Calculated properties

formula; symmetry; case; method; remark; result
Si2HCl5; P21/c; -; rVV10; -; hole effective mass (harmonic mean over directions) 2.632 m_0
Lu6Zn4CdSi; Cmmm; -; r²SCAN; -; "calculated density 9.546 g cm⁻³; mean nearest-neighbour (NN) spacing 2.936 Å; lattice parameter along the a axis 4.893 Å; b-axis lattice constant 14.80 Å; c 6.975 Å; mean Lu-site bond distance (CN = 14) 3.213 Å"
RbTlHg2Sb2; P-3m1; -; r²SCAN; -; "Hill shear modulus 12.76 GPa; Young's modulus (Voigt–Reuss–Hill average) 32.86 GPa; c11 66.02 GPa; c12 37.68 GPa; c13 13.37 GPa; c33 21.79 GPa"
HfNb3O8; R-3m; -2% (0001) biaxial strain; PBEsol; -; "N(E) within ~0.4 eV of EF 0.852 states/eV per atom; energy relative to the unstrained structure 5.839 meV atom⁻¹; ⟨σ∥⟩ (tension positive) -2.592 GPa"
CaTi2O4; Cmcm; -; AM05; -; N(E) within ~0.4 eV of EF 0.437 states/eV per atom
MgZn5Se2Te4; P3m1; +1.2% (0001) biaxial strain; HSE06; -; atomic volume 28.2 Å³ per atom
La4Pt2Pd2As3P; C2; +1% (001) biaxial strain; PBEsol; doubtful; energy relative to the unstrained structure 3.325 meV atom⁻¹
Mg2Mn2S3Te; Cm; spins parallel; HSE06; -; net magnetization 1.25 μB/atom